Crystal  Symmetry  Functional  Formation enthalpy [eV atom⁻¹]  experiment
Li₂SO₄  P2₁/c  r2SCAN+rVV10  -2.03  Li2SO4 (A): formation enthalpy = -342.8 kcal/mol (298 K)
GaSiS₃  P3̄1m  r2SCAN+rVV10  -0.65  -
antiperovskite Ca3BiN  Pm-3m  HSE06  -1.08  -
Tb₂RhAl₃  P6₃/mmc  r2SCAN  -0.79  -